Crystal & Symmetry & Case & Functional & Remark & Result \\
\hline
Ti₄ON & I4₁md & (101) surface & r2SCAN meta-GGA & on the Ti3O side of (101), with the saddle 0.25 eV below the gas & r²SCAN barrier height Eb for dissociative chemisorption of gaseous H₂ 0 eV \\
AlMn₄V₃ & Pmmm & - & r2SCAN meta-GGA & - & volume per atom 13.6 Å3/atom \\
Ni₄Zn₃Mg₂₄CaO₃₂ & I4/mmm & - & r²SCAN+U & - & bulk modulus 170 GPa \\
Rh₆Ni₅ & P1̄ & - & r2SCAN meta-GGA & - & G 111 GPa; Young's modulus of elasticity 287 GPa \\